Q: What does r²SCAN+D4 give for Hg3Se4Ta2 [No. 166]?
A: The formation energy from the elements is -0.62 eV atom⁻¹.